crystal, space group, case, functional, remark, result, experiment
Ba3LaO4, "C2/m, no. 12", "(010)-oriented surface, 5.7 Å thick", BEEF-vdW, -, E_vac − E_F 2.54 eV, -
Hf3Ti2S5Se5, "Cm, no. 8", "sheet, 1 ML", HSE06+D3(BJ), -, conduction band minimum below the vacuum level 5.19 eV, -
SnSO, "Imma, no. 74", -, r²SCAN, -, volume per atom 18.6 Å³/atom, -
MnCoGa, "I4mm, no. 107", "(110)-oriented surface, 8.3 Å thick", HSE06, doubtful: it includes the strain energy of another functional's geometry, surface energy σ 1.38 J/m², -
SrPb2Te3, "Immm, no. 71", -, PET-MAD-S 1.6 (machine-learned potential), -, B_0 39 GPa, -
Sr3P2, "P-3m1, no. 164", "neutral Sr vacancy (12-fold site), 30-atom supercell, P-rich conditions", r²SCAN, doubtful: it relaxed to a cell whose proportions differ from the given one's by over 8%, defect formation energy 1.80 eV, -
PdGa3Sn, "P21/m, no. 11", "(010)-oriented surface, 7.8 Å thick", MS1, -, E_vac − E_F 4.20 eV, -
Mg2Zn4Se3Te3, "Cm, no. 8", "neutral Se vacancy (site 2 of 3), 36-atom host supercell, chemical potentials taken from the elemental phases", PBEsol, -, defect formation energy 3.47 eV, -
Sr3FeN3, "P63/m, no. 176", "neutral Fe vacancy, supercell size: 28 atoms", SOGGA, -, density of states N(E) averaged over approximately E_F ± 0.4 eV 0.501 states/eV per atom; near-E_F spin polarization 12.04 %; total spin moment m_s of the cell 1.109 μ_B; maximum atom-resolved spin moment 1.374 μ_B, -
CdAl4SbAs2PSe, "Pm, no. 6", -, r2SCAN+D3(BJ), -, calculated E_g 1.21 eV, -
Sc6CuTe2, "P-62m, no. 189", "Te-site S, site fraction 1/6", r²SCAN, -, cell parameter a 7.704 Å; c lattice constant 3.749 Å; average nearest-neighbor distance at the 9-coordinate dopant site 2.912 Å; volume change per atom -2.368 %, -
Cs2NiPo2, "Immm, no. 71", "(010)-oriented surface, 12.6 Å thick", r²SCAN, -, E_vac − E_F 3.37 eV, -
LaVO3, "Pnma, no. 62", "O-site Cl (5-fold site), site fraction 1/24", r²SCAN, not the ground state, c lattice constant 5.597 Å; volume change per atom 3.579 %, -
RbIO3, "Pmn21, no. 31", "O-site P (2-fold site), site fraction 1/24", PBEsol, -, total spin moment m_s of the cell 1 μ_B; maximum atom-resolved spin moment 0.475 μ_B, -
Au4In10Bi, "P-1, no. 2", "neutral antisite Bi on the Au sublattice (site 2 of 2), supercell size: 30 atoms", PBEsol, -, density of states N(E) averaged over approximately E_F ± 0.4 eV 0.381 states/eV per atom, -
TiAl3, "I4/mmm, no. 139", "Al-site Au (site 5 of 5), doped with 8.33% gold", HLE17, -, density of states N(E) averaged over approximately E_F ± 0.4 eV 0.537 states/eV per atom, -
Ir3Rh, Pm-3m, "(111) surface, 8.8 Å film", PBEsol, -, surface energy σ 2.61 J/m², -
InGaNAs, "Pmm2, no. 25", "neutral Ga vacancy, 32-atom host supercell, chemical potentials taken from the elemental phases", vdW-DF-cx, doubtful: it includes the strain energy of another functional's geometry, defect formation energy 1.28 eV, -
BaZn2Si2O7, "Cmcm, no. 63", -, Hartree-Fock, -, calculated E_g 13.75 eV, -
MnCr2WO8, Cmmm, "(010) surface, 9.6 Å film", WC, not the ground state, density of states N(E) averaged over approximately E_F ± 0.2 eV 0.265 states/eV per atom; near-E_F spin polarization 80.51 %; maximum atom-resolved spin moment 3.225 μ_B, -
CsMo3S3, "P63/m, no. 176", -, r²SCAN, -, cell parameter a 9.417 Å; c lattice constant 4.428 Å; D_calc 5.047 g/cm^3; ⟨d_NN⟩ 2.651 Å; shortest nearest-neighbor distance 2.488 Å, a = 9.269 Å
Pd3AuP8, "R-3, no. 148", "neutral P vacancy (next to 1 Au, 1 P and 2 Pd), supercell size: 24 atoms", HSE06, -, density of states N(E) averaged over approximately E_F ± 0.4 eV 0.239 states/eV per atom, -
CaLaZn, I4mm, "(100) surface, 3.6 Å film", HSE06, -, calculated E_g 0.00 eV, -
1T-HfS2, "P-3m1, no. 164", "sheet, 3-layer slab", MS2, -, calculated E_g 1.47 eV, HfS2 (P-3m1): band gap 1.96 eV (n-type)